Calculated properties

CdTiO3 (Pnma), +0.8% uniaxial strain along [001] by EV93 => median optical transition energy 4.989 eV
TiCa2O4 (I4/mmm, tetragonal) by HSE06 hybrid DFT (remark: doubtful: it includes the strain energy of another functional's geometry) => formation enthalpy -3.21 eV atom⁻¹
AlPrBaO4 (Fmm2, orthorhombic) by DFT (PBEsol) => cell length a 5.370 Å, lattice constant b 5.370 Å, c lattice constant 12.63 Å, crystal density 6.731 g/cm3, average nearest-neighbor distance 2.106 Å
SbSeI (Pnma), +2.25% biaxial strain in the (001) plane by r2SCAN+D3(BJ) => strain energy E_s 3.780 meV/atom, direction-averaged in-plane stress σ_ip (positive for tension) 0.826 GPa
MgLi2I4 (Imma, orthorhombic) by r2SCAN meta-GGA => CBM effective mass 0.45 m0
CuBaPS4 (I-4, tetragonal) by PBEsol+D3(BJ) => formation enthalpy -0.92 eV atom⁻¹
HfLi2F6 (P-31m, trigonal) by r2SCAN meta-GGA => isotropic shear modulus μ (Hill approximation) 42.54 GPa, Young's modulus E in the Hill approximation 105.2 GPa, C11 110.7 GPa, C12 32.88 GPa, C13 47.16 GPa
InSrN (P4/nmm, tetragonal) by DFT-LDA => mean density of states in a window of roughly ±0.2 eV centred on E_F 0.173 states/eV per atom
Hf3V3GeSi2 (P-62m, hexagonal) by DFT (PBEsol) => mean density of states in a window of roughly ±0.2 eV centred on E_F 0.721 states/eV per atom
alpha-NbO2, biaxially strained by -0.5% in the (001) plane by HSE06 hybrid DFT => computed min. direct gap 1.611 eV, strain energy E_s 0.781 meV/atom, direction-averaged in-plane stress σ_ip (positive for tension) -2.055 GPa
Al2AsSb (Aem2, orthorhombic) by PBE0 => computed energy gap 2.32 eV
TiMoTaC3 (P3m1), at 4 GPa by PET-OMat-S (machine-learned potential) => average volume per atom 10.5 Å³/atom
AgBC4N4 (P-43m, cubic) by DFT-LDA => CBM effective mass 2.95 m0
PdRhLa2B2N2 (P-4m2, tetragonal) by DFT (PBEsol) => B_0 172 GPa
HfPbSe3 (Pm-3m, cubic) by HSE06 hybrid DFT => computed min. direct gap 0.925 eV
C6H6F8O6 (C2/c, monoclinic), pressurized to 4 GPa by DD-r2SCANH => computed min. direct gap 9.458 eV
HfPt2S2Se4 (P3m1), at 0.5 GPa by r2SCAN+D3(BJ) => average volume per atom 21.5 Å³/atom
VNiO4 (C2/m, monoclinic), uniaxial [010] strain of +3% by DFT (PBEsol) => total magnetic moment per atom 0.00 μB per atom
C14H14N4O4 (P-1, triclinic), +4.5% equibiaxial strain in (100), other strain components zero by DD-PBE0 => computed energy gap 5.16 eV
MoTaN2 (Pmm2, orthorhombic), Pmm2-ordered, unlike-pair fraction 33% by rev-vdW-DF2 => mean density of states in a window of roughly ±0.4 eV centred on E_F 0.400 states/eV per atom
Ni7Fe3 (C2/m, monoclinic), biaxially strained by +4.5% in the (001) plane by HSE06 hybrid DFT => mean density of states in a window of roughly ±0.2 eV centred on E_F 0.219 states/eV per atom, spin polarization around the Fermi energy 4.61 %, largest local magnetic moment (spin contribution) 3.523 Bohr magnetons
Pd8Pt4TiZr3 (I4/mmm, tetragonal) by r2SCAN meta-GGA => mean density of states in a window of roughly ±0.4 eV centred on E_F 0.505 states/eV per atom
V2NiMnO7 (C2, monoclinic), -4.5% [001] uniaxial strain, lateral dimensions fixed by HSE06 hybrid DFT (remark: not the ground state; doubtful: it relaxed to a cell whose proportions differ from the given one's by over 8%) => computed energy gap 2.98 eV
Nb2Se (P4/nmm), +2% biaxial strain in the (001) plane by HSE06+D3(BJ) => computed energy gap 0.00 eV